fcc Cu Σ27(115)[1-10] symmetric tilt grain boundary with a solute Ni atom, Cu substitutional site, 0.3 Å off the boundary plane, 1 solute/1.00 nm²
functional: r2SCAN
remark: this method missed its lab check
segregation energy from a substitutional site in bulk Cu (negative if bound): 0.03 eV

a single Cr adatom on monolayer 1T-HfS2
functional: PBEsol
remark: the same calculation in r2SCAN+rVV10 missed its lab check on metal adatoms; a closer site of lower spin may have been missed
adsorption energy from the free atom (negative if bound): -3.180 eV

reaction TiF4* + Si* → TiF3* + SiF* on Si/Ti-terminated C54-TiSi2(131) (axes a < b < c)
functional: RPBE//rev-vdW-DF2
activation barrier from the separately adsorbed reactants: 0.96 eV

reaction MoO2(acac)2* → MoO2(CH3C(O)CC(CH3)O)(acac)* + H* on Mo(110) precovered with 4.6 H per nm², 1.75 nm² cell, acac: acetylacetonate
functional: harmonic transition-state theory on optB88-vdW//rev-vdW-DF2
remark: the same calculation in rev-vdW-DF2 missed its lab check on clean surfaces' barriers; may be too fast, as any rise to the separated fragments isn't counted
log10 of the reaction probability per collision from the gas (300 °C, if the layer doesn't block it): 0.0